First-principles data

interstitial C solute at the 48.9° asymmetric Σ51 GB, (1 -4 0)/(-10 -2 7), in bcc Mo, site 117 of 123, sorted from most to least stable with an ML potential, 0.81 solute atoms nm⁻² by r²SCAN (remark: not checked against measurements) -> energy of segregation from the most favorable bulk Mo site (negative for exothermic segregation) -0.07 eV